DFT results

DFT (r2SCAN) run on ordered Na₀.₂₅Li₀.₇₅Cl₀.₅I₀.₅ (C2) finished: cell volume per atom = 28.1 Å3/atom